Computed values

A Co dopant on a Ni site (Co_Ni) in NiCuSn6 in No. 148 (1 in 4) was studied in SOGGA11, where its density of states within about 0.4 eV of the Fermi level equals 0.469 states/eV per atom.
Within vdW-DF, a (100) slab of Ir3Zn in No. 139 (5.7 Å film) is found to have a density of states within about 0.2 eV of the Fermi level of 1.080 states/eV per atom.
A Ba dopant on a Sr site (Ba_Sr) in SrPd2Al in No. 166 (1 in 8) was studied in PET-MAD-S 1.6 (machine-learned potential), where its substitution energy equals 0.1 eV.
Within GGA-PBEsol, a neutral Si vacancy (V_Si) (site 1 of 2) in RuCoNi2Si8 in No. 139 (24-atom cell, from the pure elements) (remark: doubtful: it relaxed to a cell whose proportions differ from the given one's by over 8%) is found to have a formation energy of 2.1 eV.
RhCo8 in No. 139 was studied in GGA-PBEsol, where its lattice constant a equals 7.464 Å and its lattice constant c equals 3.507 Å.
Within HSE, a neutral F interstitial (F_i) in MgZn5O6 in No. 6 (24-atom cell, from the pure elements) (remark: doubtful: it includes the strain energy of another functional's geometry) is found to have a formation energy of 1.0 eV.
A Pd dopant on a Hf site (Pd_Hf) in rock-salt hafnium carbide (1 in 16) was studied in GGA-PBEsol, where its density of states within about 0.4 eV of the Fermi level equals 0.164 states/eV per atom.
Within r²SCAN, Al2CoCu2 in No. 69 is found to have a density of 6.671 g/cm³, a mean distance to the nearest neighbour of 2.479 Å and a mean distance from Al to its 14 nearest neighbours of 2.656 Å.